crystal, symmetry, case, theory, remark, result
3C-GaP, -, "substitutional Cu on the Ga site (Cu_Ga), in its lowest form at each charge", DD-r²SCAN, not checked against measurements, "V_rel (q = -2, EF = VBM) -5.0 Å^3; relaxation volume at charge -2, Fermi level at the bottom of the conduction band 0.7 Å^3; slope of defect formation energy vs. (001) biaxial tensile strain, charge state -2, Fermi level at VBM 33 meV/%; linear coefficient of E_f(ε) for uniaxial stress in the [110] direction, ε > 0 in tension, charge state -2, εF at the VBM 16 meV/%"
clean Si(001)-2×1, -, "reaction Sn (second layer) + Si (top layer) → Sn (top layer) + Si (second layer) (direct exchange between the top two layers; the two bonded atoms swap places directly, with no adatom or vacancy to help), 2.36 nm² cell", HSE06-D3(BJ)//r²SCAN+rVV10, not checked against measurements; a bare dimer is flat rather than buckled in some state; its electronic state is in doubt, Ea 1.17 eV; energy barrier of the reverse step 1.57 eV
cubic Ge, "Fd-3m, cubic", "extrinsic (extra-plane) stacking fault on (111), repeated every 52 Å", TASK on r²SCAN geometries, not checked against measurements, calculated band gap reduction 0.086 eV; VBM shift relative to the perfect crystal 0.033 eV; conduction band minimum relative to that of the pristine bulk -0.053 eV
polar orthorhombic (Pca21) HfO2 with Be on 6.25% of the cation sites and compensating vacancies on 3.12% of the O sites, -, "stress-free, one quasi-random Hf30Be2O62 cell, uniform polarization reversal with oxygen crossing the cation planes, through Pbcm", r²SCAN+rVV10, -, transition-state cell volume normalized per cation site 32.33 Å^3; calculated VBM–CBM gap (at the transition state) 4.02 eV
x = 1.75 composition of a-SiOₓ modeled by Si40O70, -, "reaction Si-Si + HF → Si-F + H-Si of one molecule with one Si-Si bond, at one 2.29 Å bond picked for a low transition state, with the attacked Si bonded to 3 O and 1 Si, and the leaving Si to 3 O and 1 Si at angles of 100°, 109° and 120° to the bond", transition-state theory on r²SCAN+rVV10, not checked against measurements; the glass is a bond-switching model; other bonds change too; no tunnelling or back reaction, "log10 prefactor (s⁻¹, incl. ZPE term, 25 °C) 14.6; lg k at 400 °C (rate constant k in s⁻¹, reactant molecule already beside the bond) 6.1; log10 of the number of reactions per bond per second at 400 °C when equilibrated with the gas at 1 bar -2.4; log10 prefactor (s⁻¹, incl. ZPE term, 400 °C) 13.7; lg k at 900 °C (rate constant k in s⁻¹, reactant molecule already beside the bond) 9.0; log10 of the number of reactions per bond per second at 900 °C when equilibrated with the gas at 1 bar 1.1"
hexagonal Zr5AgSb3, "P63/mcm, hexagonal", r2SCAN structure, DFT (r2SCAN), -, vF (Fermi-surface average) 3.85 ×10⁵ m/s
bare Mo(110) vs. a-SiO2 (4.1 OH/nm²), -, "initial uptake of HfCl4 after the inhibitor 3-hexyne (100 Pa; a layer with a one-molecule gap in each cell wherever it stays), precursor at 10 Pa", transition-state theory on r²SCAN+rVV10 (no better than guessing on published processes), "this method missed its lab check on sticking probabilities; first steps on ideal surfaces, not a film's selectivity; one patch of a glass that a learned potential made; the slab has a lower form; this approach missed its lab check on selectivity; uptake on Mo(110) is rough", log10 of the uptake rate ratio of Mo(110) to SiO2 at 150 °C -1.3; log10 of the uptake rate ratio of Mo(110) to SiO2 at 250 °C -1.8; log10 of the uptake rate ratio of Mo(110) to SiO2 at 350 °C -2.0
first transition state in the aqueous oxidation of the Si-Si bond of SiH(OH)-SiH2 in the ring SiH(OH)(SiH2)4 (a cluster model of amorphous silicon) by peracetic acid, -, "3 further explicit waters, etchant at 1 mol/L, multistep oxidation; at this point: Si-O forms", ωB97M-V/SMD//B3LYP-D4, -, Wiberg index of the scissile Si–Si bond to the leaving group 0.94; IAO net charge q(Si) of the central atom 0.73 e; IAO charge q(Si) of the leaving atom 0.18 e; Wiberg index for the partially formed Si-O bond 0.23
gaseous Si(OMe)3(OCH2CF3), -, "name: trimethoxy(2,2,2-trifluoroethoxy)silane", PBE0-D3(BJ)//ωB97X-D3(BJ), not checked against measurements, vertical ionization potential 10.13 eV; adiabatic IE 9.50 eV
amorphous In-Ga oxide (In:Ga = 3:1), -, "In atom (neighbours O at 2.04, 2.06, 2.07 and 2.07 Å; nearest metal In at 3.42 Å; 2.53 Å from the defect) at an O vacancy (charge +1; the missing O was bonded to 2 In and 1 Ga; nearest metals Ga at 1.8 Å, In at 2.5 Å, In at 2.6 Å, Ga at 2.9 Å and In at 3.6 Å)", LAK on r²SCAN geometries, a learned potential made the glass; it may ionize in a larger cell; this form is never the stable one in HSE06, atomic s spin population ρs in the PAW sphere 0.002 electrons; p-orbital spin population in the atom's PAW sphere 0.001 electrons; d contribution to the atomic spin moment inside the PAW sphere 0.005 electrons
amorphous 10:1:1 indium-gallium-zinc oxide, -, "In atom (with a share of the trapped electrons; neighbours O at 2.08, 2.13, 2.20 and 2.24 Å; nearest metal Zn at 2.85 Å; 2.09 Å from the defect) at an O vacancy (charge 0; the missing O was bonded to 3 In; nearest metals In at 2.0 Å, In at 2.1 Å, In at 2.3 Å, In at 2.9 Å and Zn at 3.2 Å)", r²SCAN ΔSCF, not checked against measurements; a learned potential made the glass; it may ionize in a larger cell, In 3d core-level shift (CLS) from the mean In binding energy in the pristine film -0.16 eV
a-InGaZnO4 model prepared by cooling at 270 K/ps, -, "O atom (bonded to 1 Ga and 3 Zn; 3.25 Å from the defect) at an O vacancy holding one H (charge +1; as H on metal; the missing O was bonded to 2 In and 2 Zn; nearest metals In at 1.9 Å, In at 2.4 Å, Zn at 2.8 Å, Zn at 2.8 Å and Zn at 3.0 Å)", HSE06 on r²SCAN geometries, such values missed their lab check; a learned potential made the glass, C_Q (e²qQ/h) of ¹⁷O 3.09 MHz
clean (001)-oriented C54 TiSi2 surface, -, "C atom (in C2H6NSn; bonded to 3 H and N) of reacted Sn(NMe2)4 (split into C2H6NSn (on Si and Ti), 2 × C2H6N (on Ti) and C2H6N (on Si)), coverage 0.64 per nm²", r²SCAN ΔSCF on r²SCAN+rVV10 geometries, "its lab check passed, but had no case like this; the thin slab distorts; the surface is metastable, as it has a lower form; other products may be lower; the hole is probably overscreened in this small cell; a charge-transfer final state, so the main line may lie higher", "EB(C 1s) (EF = 0, calibrated to one experimental line) 286.01 eV"
the reaction CHOH* → COH* + H* on Sc/Si-terminated ScSi(010) (axes c < a < b), -, -, harmonic transition-state theory on rev-vdW-DF2, this method missed its lab check on barriers, log10(kf/s⁻¹) at 200 °C 4.6; log10(kf/s⁻¹) at 300 °C 6.1; log10(kf/s⁻¹) at 400 °C 7.2
interstitial O in amorphous In-Ga-Zn oxide (In:Ga:Zn = 1:1:2), -, "at a site where it rests at charge 0 as a peroxide ion, with O bonded to Zn at 2.01 Å, In at 2.17 Å, and O bonded to Zn at 1.97 Å, In at 2.29 Å", HISS, "a learned potential made the glass; not checked against measurements, and a related check on crystals missed; a single hole may be bound too weakly; one site in one model; includes a lasting rearrangement of the glass", effective two-electron correlation energy (U_eff) -0.97 eV
the reaction ZnCl2* → ZnCl* + Cl* on Cu(111), -, -, RPBE//rev-vdW-DF2, the saddle is mainly another motion than the bond's breaking; the top lies below the separated reactants or products, "forward barrier Ea,fwd, referenced to the adsorbed reactant -0.15 eV; transition-state level on the energy profile, with the gas-phase reactant as zero -0.40 eV"
protolytic ligand substitution of NbF5(g) with HN(CH3)2(g) that produces Nb(N(CH3)2)F4(g) and releases HF(g), -, -, ωB97X-D3(BJ), -, "new Nb–N bond length in the first product 1.90 Å; Nb-N Mayer BO (bond formed, product 1) 1.15; charge on Nb in the first product from Hirshfeld population analysis 1.03 e; H-F distance (new bond, second product) 0.93 Å; H–F Mayer bond order in the second product (new bond) 0.97"
"calcium- and hafnium-codoped wurtzite AlN, with 16.7% and 16.7% of cation sites occupied, respectively", -, "(0001) film at -3% biaxial strain, one quasi-random Al32Ca8Hf8N48 cell, single domain", DFT (PBEsol), not checked against measurements, elastic constant C11 273 GPa; elastic constant C12 140 GPa; elastic constant C13 122 GPa; elastic constant C33 271 GPa; elastic constant C44 57 GPa
graphite(0001), -, "one impact of a neutral 42 eV Ar atom, incident along the normal, aimed at a point 0.1 Å from the middle of the widest gap between the top atoms, on a line that passes 1.32 Å from C at the top and 1.36 Å from C at the top, slab at 0 K", r²SCAN molecular dynamics, "not checked against measurements; the whole top sheet rose, which only so small a cell allows; one trajectory, not a mean", final number of broken substrate bonds 0.00
amorphous In-Ga-Zn oxide (In:Ga:Zn = 3:2:1), -, "In atom (neighbours O at 2.12, 2.12, 2.14, 2.14 and 2.16 Å; nearest metal Zn at 3.07 Å; 2.2 Å from the defect) at an O vacancy (charge +2; the missing O was bonded to 2 In and 1 Ga; nearest metals In at 2.2 Å, Ga at 2.3 Å, In at 2.6 Å, In at 3.0 Å and Ga at 3.4 Å)", r²SCAN ΔSCF, "not checked against measurements; a learned potential made the glass; without the cell's charged background, about 0.2 eV higher per unit of positive charge", In 3d core-level shift (CLS) from the mean In binding energy in the pristine film 0.33 eV
gas-phase dissociation InH(OEt) → InH + OEt, -, -, PBE0-D3(BJ)//ωB97X-D3(BJ), not checked against measurements; a structure keeps a stray imaginary mode, dissociation energy at 0 K 1.73 eV
amorphous SiO2 with 4.1 OH per nm², -, "reaction [C2H2N3]* + Hf(NMe2)4 → NMe2* + [C2H2N3]Hf(NMe2)3 (Hf(NMe2)4 = tetrakis(dimethylamido)hafnium) at a full inhibitor layer of 1,2,4-triazole (bound by triazole + OH* → C2H2N3* + H2O; 3.4 per nm²), 1.45 nm² cell, gas at 10 Pa", transition-state theory on optB88-vdW//r²SCAN+rVV10, "not checked against measurements; from a constrained structure, not a true saddle; one patch of a glass that a learned potential made; the slab has a lower form; with estimated vibrations", "Arrhenius activation energy for reaction from the adsorbed state (250 °C) 0.87 eV; log10 of the rate constant from the adsorbed state in s⁻¹ at 250 °C 4.7; decadic logarithm of the reverse reaction rate constant, k in s⁻¹, at 250 °C -2.2; log10 of the reactive sticking coefficient at 250 °C -5.5"
"near-interfacial V_O in an amorphous HfO2/InGaZnO4 bilayer, both layers amorphous", -, "1.5 Å into the amorphous HfO2 from interface 2, total charge 0, reaction: the O vacancy + H2 → 2 H on its cations", hybrid DFT (HSE06), one path at one site in one model; the reactants have a lower arrangement; not checked against measurements, forward activation energy 0.52 eV; energy change of the reaction (products minus reactants) -0.58 eV
"near-interface regular Ga–O bond, a-Al2O3 on a-In3GaZn2O8", -, "0.4 Å into the amorphous Al2O3 from interface 1, total charge 0, reaction: Ga-O + H2O → Ga-OH + H-O", RPBE, one path at one site in one model; may include a change elsewhere in the stack; the products have a lower arrangement; not checked against measurements, energy change from the isolated neutral site and gaseous H2O to the final state 1.62 eV
gaseous TaCl, -, name: tantalum monochloride, B2GP-PLYP-D3(BJ)//ωB97X-D3(BJ), "the singlet is spin-contaminated, so the true gap is probably about twice this; a ground state's spin is unsure; spin-contaminated", E(singlet) − E(triplet) 0.27 eV
*RhCl(PF3)2 + *AlI3 → *Rh(PF3)2 + *AlClI3 on the mixed Al/Rh-terminated RhAl(110) surface, -, -, optB88-vdW//rev-vdW-DF2, this method puts whole depositions too far uphill, "reaction energy E_rxn, non-interacting separate adsorbates -0.51 eV"
4H-SiC, "P63mc, hexagonal", "substitutional Sb on the Si site (Sb_Si), 4H polytype, hexagonal (h) Si site, charge +1", DFT (r2SCAN), -, Sb off-centering distance d_off 0.00 Å
gaseous furan⁺, -, "doublet, cation of: furan", ωB97X-D3(BJ), -, zero-point vibrational energy (ZPVE) 1.899 eV
amorphous In-Ga-Zn oxide (In:Ga:Zn = 4:1:1), -, "O atom (bonded to 2 In and 2 Ga; 3.11 Å from the defect) at an O vacancy (charge 0; the missing O was bonded to 2 In and 2 Ga; nearest metals Ga at 1.5 Å, Ga at 1.7 Å, In at 2.3 Å, In at 2.4 Å and Ga at 3.4 Å)", HSE06 on r²SCAN geometries, such values missed their lab check; a learned potential made the glass; the structure isn't a minimum in HSE06, C_Q (e²qQ/h) of ¹⁷O 1.55 MHz
B20 PtAl, P213, "(111) top surface, current in that plane and perpendicular to [10-1], single crystal with fully diffuse surfaces", r²SCAN + a Boltzmann size-effect model, not checked against measurements; its bulk resistivity comes from a calculation that missed its lab check; leaves out conduction by topological surface states, "ρ_film (5 nm, 295 K) 60.2 uOhm cm; ρ_film (10 nm, 295 K) 42.1 uOhm cm; ρ_film (20 nm, 295 K) 32.1 uOhm cm"
amorphous 1:4:1 indium-gallium-zinc oxide, -, "O atom (bonded to 2 In and 2 Ga; 2.46 Å from the defect) at an O vacancy (charge 0; the missing O was bonded to 1 In and 2 Ga; nearest metals Ga at 1.3 Å, Ga at 1.7 Å, In at 2.5 Å, Ga at 3.1 Å and Ga at 3.4 Å)", DFT (r2SCAN), such values missed their lab check; a learned potential made the glass, C_Q (e²qQ/h) of ¹⁷O -2.49 MHz; EFG asymmetry parameter η 0.78
reaction Ti(N(CH3)2)2Cl* + AlH(CH3)2Cl* → Ti(N(CH3)2)2(CH3)Cl* + AlH(CH3)Cl* on Al-terminated Al3Ti(110), -, -, RPBE//rev-vdW-DF2, -, "ETS − EIS, with the reactants adsorbed separately as the initial state 1.18 eV"